Computed values

compound & space group & method & mean atoms-in-molecules (AIM) charge on N [e] & mean atoms-in-molecules (AIM) charge on H [e] & mean atoms-in-molecules (AIM) charge on Pd [e] & mean atoms-in-molecules (AIM) charge on C [e] & mean atoms-in-molecules (AIM) charge on P [e] & mean atoms-in-molecules (AIM) charge on O [e] \\
\hline
triclinic C5H16ClN2O4PPd & P-1 & r2SCAN+rVV10 & -1.04 & 0.24 & 0.74 & 0.05 & 3.60 & -1.42 \\